DFT results

compound, case, method, remark, log10 of the uptake rate on H-terminated Ge over that on SiO2 (400 °C), log10 of the uptake rate on H-terminated Ge over that on SiO2 (500 °C), log10 of the uptake rate on H-terminated Ge over that on SiO2 (600 °C)
"(100)-oriented Ge substrate (2×1, every dimer atom bonded to one H) relative to an amorphous SiO2 substrate (4.1 OH/nm²)", "initial uptake of methylsilane with no inhibitor, precursor pressure of 10 Pa", transition-state theory on ωB97M-V//r2SCAN+rVV10 (no better than guessing on published processes), "r2SCAN+rVV10 missed its lab check on sticking probabilities; first steps on ideal surfaces, not a film's selectivity; one patch of a glass that a learned potential made; the slab has a lower form; this approach missed its lab check on selectivity", -4.2, -3.5, -3.0